Q: What does DFT (r2SCAN) give for rhombohedral Sc<sub>2</sub>Co<sub>3</sub>Ir (R-3m, #166)?
A: The total DOS at the Fermi energy calculated with SOC is 0.71 per eV per atom and the cohesive energy with SOC is 5.21 eV per atom.

Task: estimate the DFT (r2SCAN) result for rhombohedral Ca<sub>3</sub>Cd(CO<sub>3</sub>)<sub>4</sub> (R32, #155).
Answer: effective mass of electrons 0.87 m₀

Q: What does DFT (r2SCAN) give for tetragonal TaCu<sub>2</sub>Zn (P4/mmm, #123)?
A: The main component V<sub>zz</sub> of the EFG tensor at Ta is 9.71 ×10²¹ V/m², the EFG asymmetry parameter η at the Ta site is 0.00, the Ta quadrupolar coupling constant C<sub>Q</sub> (absolute value) is 745 MHz, the highest pure quadrupole resonance frequency of tantalum is 160 MHz, the main component V<sub>zz</sub> of the EFG tensor at Cu is -0.56 ×10²¹ V/m² and the EFG asymmetry parameter η at the Cu site is 0.00.

Task: estimate the DFT (r2SCAN) result for tetragonal Mn<sub>6</sub>Ge<sub>2</sub>CN (P-4m2, #115).
Answer: plasma frequency ω<sub>p</sub> 3.43 eV, square root of the mean-square Fermi velocity 4.04 ×10⁵ m/s, ρ·λ 18.2 ×10⁻¹⁶ Ω m², min. plasma freq. 3.30 eV, largest principal plasma frequency 3.68 eV and ρλ product along the best axis 17.6 ×10⁻¹⁶ Ω m²

Task: estimate the DFT (r2SCAN) result for WRh4Zn3 (P4/mmm).
Answer: W 5d PDOS at E<sub>F</sub> (states/eV/W atom) 0.63, Rh 4d PDOS at E<sub>F</sub> (states/eV/Rh atom) 0.30 and Zn 3d PDOS at E<sub>F</sub> (states/eV/Zn atom) 0.007

Task: estimate the DFT (r2SCAN) result for rhombohedral BaLa<sub>2</sub>Ag<sub>2</sub>In<sub>2</sub> (R-3m, #166).
Answer: interband ε<sub>2</sub> at 0.5 eV 36, interband ε<sub>2</sub> at 0.75 eV 25, interband ε<sub>2</sub> at 1 eV 22, interband ε<sub>2</sub> at 1.25 eV 20, interband ε<sub>2</sub> at 1.5 eV 24 and interband ε<sub>2</sub> at 2 eV 18

Q: What does DFT (r2SCAN) give for MgMn2Pd3 (P2/m)?
A: The average Bader volume per Mg atom is 5.4 Å³, the average Bader volume per Mn atom is 11.8 Å³ and the average Bader volume per Pd atom is 20.4 Å³.

Task: estimate the DFT (r2SCAN) result for B2 LuAu.
Answer: total DOS at the Fermi energy calculated with SOC 0.46 per eV per atom

Q: What does r2SCAN shifted to the HSE06 gap + SOC give for trigonal Fr<sub>2</sub>KAt<sub>3</sub> (P-3m1, #164)?
A: The photon energy at which the direct absorption coefficient reaches 1 μm⁻¹ is 2.95 eV, the calculated blueshift of the absorption onset from the bandgap is 0.03 eV, the photon energy at which the direct absorption coefficient reaches 10 μm⁻¹ is 4.10 eV, the direct absorption coefficient at 589 nm is 0.00 per μm and the ideal solar cell efficiency η (thickness L = 0.5 μm, direct absorption) is 5.0 %.

Q: What does DFT (r2SCAN) give for monoclinic Cu<sub>2</sub>Ag<sub>2</sub>Zn<sub>3</sub> (C2/m, #12)?
A: The reflectance at a wavelength of 450 nm is 55 %, the reflectance at a wavelength of 550 nm is 68 %, the reflectance at a wavelength of 633 nm is 84 % and the reflectance at a wavelength of 650 nm is 86 %.

Q: What does DFT (r2SCAN) give for monoclinic Ag<sub>4</sub>AuZn<sub>10</sub> (C2/m, #12)?
A: The hyperbolic bandwidth is 0.00 eV and the interband ε<sub>2</sub> averaged over 800–2500 nm is 31.

Task: estimate the r2SCAN + SOC result for triclinic Sb(CH<sub>3</sub>)(N<sub>3</sub>)<sub>2</sub> (P-1, #2).
Answer: spin-orbit-induced spin splitting in the valence band 0.00 meV, spin-splitting coefficient α<sub>VB</sub> 0.00 eV Å, conduction-band spin splitting 0.00 meV and spin-splitting coefficient α<sub>CB</sub> 0.00 eV Å

Task: estimate the DFT (r2SCAN) result for Gd5As2O10Cl (C2/m).
Answer: effective mass of electrons 2.40 m₀

Task: estimate the DFT (r2SCAN) result for triclinic CrNpO<sub>4</sub>(OH)<sub>2</sub> (P-1, #2).
Answer: magnetic polarization J 0.33 T

Task: estimate the DFT (r2SCAN) result for monoclinic La<sub>3</sub>In<sub>3</sub>Ga (C2/m, #12).
Answer: La 5d PDOS at E<sub>F</sub> (states/eV/La atom) 1.04, La 4f PDOS at E<sub>F</sub> (states/eV/La atom) 0.075, In 5s PDOS at E<sub>F</sub> (states/eV/In atom) 0.021, In 5p PDOS at E<sub>F</sub> (states/eV/In atom) 0.35, Ga 4s PDOS at E<sub>F</sub> (states/eV/Ga atom) 0.023 and Ga 4p PDOS at E<sub>F</sub> (states/eV/Ga atom) 0.17

Task: estimate the DFT (r2SCAN) result for WPdPt (Imm2).
Answer: W 5d orbital occupancy per atom 4.9, tungsten 5d band centre (filled states only, Fermi level at zero) -3.25 eV, Pd 4d orbital occupancy per atom 9.2, palladium 4d band centre (filled states only, Fermi level at zero) -3.84 eV, Pt 5d orbital occupancy per atom 8.8 and platinum 5d band centre (filled states only, Fermi level at zero) -4.26 eV

Task: estimate the r2SCAN+U shifted to the HSE06 gap result for rhombohedral CaMnF<sub>6</sub> (R-3, #148).
Answer: refractive index in the long-wavelength limit 1.55, electronic part of the relative permittivity (ε<sub>el</sub>) 2.41, n(589 nm) 1.57, birefringence in the long-wavelength limit 0.008, Δn(589 nm) 0.009 and Abbe no. 40

Task: estimate the DFT (r2SCAN) result for MgTiRhAl (F-43m).
Answer: ΔE<sub>hull</sub> 64 meV per atom, cohesive energy (E<sub>coh</sub>) 4.47 eV per atom and mass per unit volume 5.56 g/cm³

Q: What does DFT (r2SCAN) give for rhombohedral TlAg<sub>2</sub>RhF<sub>6</sub> (R-3, #148)?
A: The main component V<sub>zz</sub> of the EFG tensor at Tl is 4.65 ×10²¹ V/m², the EFG asymmetry parameter η at the Tl site is 0.00, the main component V<sub>zz</sub> of the EFG tensor at Ag is 8.23 ×10²¹ V/m², the EFG asymmetry parameter η at the Ag site is 0.00, the main component V<sub>zz</sub> of the EFG tensor at Rh is -1.81 ×10²¹ V/m² and the EFG asymmetry parameter η at the Rh site is 0.00.

Task: estimate the DFT (r2SCAN) result for KPrP4O12 (P21).
Answer: energy offset between the first and second valence bands 0.00 eV

Q: What does r2SCAN+U shifted to the HSE06 gap give for CaMn2O4 (Cmcm)?
A: The photon energy at which the direct absorption coefficient reaches 10 μm⁻¹ is 1.77 eV and the ideal solar cell efficiency η (thickness L = 0.5 μm, direct absorption) is 29.6 %.

Q: What does DFT (r2SCAN) give for Sc6CoNi5 (Cmmm)?
A: The Sc 3d orbital occupancy per atom is 2.0, the scandium 3d band centre (filled states only, Fermi level at zero) is -2.14 eV, the Co 3d orbital occupancy per atom is 7.9, the cobalt 3d band centre (filled states only, Fermi level at zero) is -2.04 eV, the Ni 3d orbital occupancy per atom is 8.9 and the nickel 3d band centre (filled states only, Fermi level at zero) is -2.16 eV.

Q: What does DFT (r2SCAN) give for tetragonal La<sub>2</sub>Pd<sub>3</sub>AlGe<sub>4</sub> (P-4m2, #115)?
A: The reflectance at a wavelength of 450 nm is 48 %, the reflectance at a wavelength of 550 nm is 49 %, the reflectance at a wavelength of 633 nm is 46 % and the reflectance at a wavelength of 650 nm is 46 %.

Q: What does r2SCAN + SOC give for monoclinic Hf<sub>2</sub>(PO<sub>4</sub>)<sub>2</sub>(SeO<sub>4</sub>) (Cc, #9)?
A: The spin-orbit-induced spin splitting in the valence band is 0.00 meV, the conduction-band spin splitting is 0.00 meV and the spin-splitting coefficient α<sub>CB</sub> is 0.06 eV Å.